Compound; Symmetry; Case; Method; Result
Fe3Al3Si2; P-1; (10-1) surface, ending in FeSi over Al; r2SCAN; sphere-integrated magnetic moment of the topmost iron atoms 2.58 μB
VWO4; I41md; (110)-oriented surface, terminated by 2 O over VW; r²SCAN+U; "sphere-integrated magnetic moment of the topmost vanadium atoms 1.49 μB; sphere-integrated magnetic moment of the topmost tungsten atoms 0.35 μB"
YCr4Al8; I4/mmm; (110)-oriented surface, terminated by a half-occupied layer of Cr over 2 Al; r2SCAN; sphere-integrated magnetic moment of the topmost chromium atoms 3.41 μB
V6O13; Fmmm; (115)-oriented surface, terminated by O (out of 5 O) over 4 O (out of 5 O) and V; r2SCAN; sphere-integrated magnetic moment of the topmost vanadium atoms 0.07 μB
LaCrO3; Pm-3m; (210) surface, ending in half a plane of LaO over CrO2; r²SCAN+U; sphere-integrated magnetic moment of the topmost chromium atoms 2.23 μB
BaFe2IrO6(O2); P-1; (1-10)-oriented surface, terminated by O over O; r2SCAN; "sphere-integrated magnetic moment of the topmost iron atoms 3.43 μB; sphere-integrated magnetic moment of the topmost iridium atoms 0.60 μB"
CuAu-I-type MnPt; -; (001)-oriented surface, terminated by a half-occupied layer of Mn over Pt; r2SCAN; sphere-integrated magnetic moment of the topmost manganese atoms 4.20 μB
ZnMnSiO4; Cmcm; (001)-oriented surface, terminated by a half-occupied layer of Mn over O; r²SCAN+U; sphere-integrated magnetic moment of the topmost manganese atoms 3.94 μB
Mn3CrO6; R-3; (01-12)-oriented surface, terminated by O over O and Mn; r²SCAN+U; "sphere-integrated magnetic moment of the topmost manganese atoms 3.23 μB; sphere-integrated magnetic moment of the topmost chromium atoms 2.33 μB"
MnZr2Se4; C2/m; (100)-oriented surface, terminated by a half-occupied layer of Mn over 2 Se; r2SCAN; sphere-integrated magnetic moment of the topmost manganese atoms 3.92 μB
Gd2Ni2In; Cmmm; (001)-oriented surface, terminated by a half-occupied layer of Gd over Ni2In; r2SCAN; sphere-integrated magnetic moment of the topmost gadolinium atoms 7.09 μB
CsCl-type CoSi; Pm-3m; (111) surface, ending in half a plane of Co over Si; r2SCAN; sphere-integrated magnetic moment of the topmost cobalt atoms 0.10 μB
Heusler Co2TiAl; Fm-3m; (100)-oriented surface, terminated by a half-occupied layer of Co over TiAl; r2SCAN; sphere-integrated magnetic moment of the topmost cobalt atoms 1.42 μB
rutile CoF2; -; (110)-oriented surface, terminated by F over Co2F2; r²SCAN+U; sphere-integrated magnetic moment of the topmost cobalt atoms 2.60 μB
tetragonal NbRu; -; (001)-oriented surface, terminated by a half-occupied layer of Ru over Nb; r2SCAN; sphere-integrated magnetic moment of the topmost ruthenium atoms 0.05 μB
Sc2Mn2GeSiC; Cm; (010)-oriented surface, terminated by Sc2Mn2GeSiC over Sc2Mn2GeSiC; r2SCAN; sphere-integrated magnetic moment of the topmost manganese atoms 2.85 μB
Ba3ZnRu2O9; P63/mmc; (10-10)-oriented surface, terminated by a half-occupied layer of Ba2Zn2 over O; r2SCAN; sphere-integrated magnetic moment of the topmost ruthenium atoms 1.39 μB
VAu5; Cmmm; (110)-oriented surface, terminated by a half-occupied layer of Au over Au and Au; r2SCAN; sphere-integrated magnetic moment of the topmost vanadium atoms 2.50 μB
NiPtIrO6; P-31c; (10-12)-oriented surface, terminated by 2 O over 2 O and PtIr; r2SCAN; "sphere-integrated magnetic moment of the topmost iridium atoms 0.25 μB; sphere-integrated magnetic moment of the topmost nickel atoms 1.52 μB"
NiSiO3; C2/c; (110) surface, ending in O over Ni and O; r²SCAN+U; sphere-integrated magnetic moment of the topmost nickel atoms 1.65 μB
RbVF4·2H2O; C2/c; (100)-oriented surface, terminated by a half-occupied layer of Rb over H; r²SCAN+U; sphere-integrated magnetic moment of the topmost vanadium atoms 1.51 μB
SrCoRuO6; P312; (11-20)-oriented surface, terminated by a half-occupied layer of O over a half-occupied layer of O and O; r²SCAN+U; sphere-integrated magnetic moment of the topmost ruthenium atoms 0.05 μB
Ba5Ru2O10; P63/mmc; (0001)-oriented surface, terminated by a half-occupied layer of O over Ba; r2SCAN; sphere-integrated magnetic moment of the topmost ruthenium atoms 1.40 μB
YMg2Ni9; R-3m; (0001)-oriented surface, terminated by a half-occupied layer of Ni over Mg; r2SCAN; sphere-integrated magnetic moment of the topmost nickel atoms 0.62 μB
CoPt; Pmma; (100) surface, ending in CoPt over CoPt; r2SCAN; "sphere-integrated magnetic moment of the topmost cobalt atoms 2.23 μB; sphere-integrated magnetic moment of the topmost platinum atoms 0.39 μB"
SrNi(SeO4)2; R-3; (11-212)-oriented surface, terminated by O (out of SrNiSe2O6) over O, SrNiSe2O5 (out of SrNiSe2O6) and O; r²SCAN+U; sphere-integrated magnetic moment of the topmost nickel atoms 1.68 μB
FeSbO2F2; C2/c; (301) surface, ending in FeSbO2F2 over FeSbO2F2; r²SCAN+U; sphere-integrated magnetic moment of the topmost iron atoms 3.76 μB
GdOBr; P4/nmm; (001)-oriented surface, terminated by Br over Gd; r²SCAN+rVV10; sphere-integrated magnetic moment of the topmost gadolinium atoms 6.85 μB
Mg2NiTa2O8; C2/c; (100)-oriented surface, terminated by Mg over O; r²SCAN+U; sphere-integrated magnetic moment of the topmost nickel atoms 1.71 μB
C9H4MnN2O4; P21/c; (10-2)-oriented surface, terminated by OH over H; r²SCAN+rVV10; sphere-integrated magnetic moment of the topmost manganese atoms 4.07 μB
Sr3Fe2O5; Immm; (101) surface, ending in half a plane of O over FeO, O and Sr; r²SCAN+U; sphere-integrated magnetic moment of the topmost iron atoms 3.27 μB
Yb2O2(CN2); P-3m1; (01-11)-oriented surface, terminated by O over N; r2SCAN; sphere-integrated magnetic moment of the topmost ytterbium atoms 0.91 μB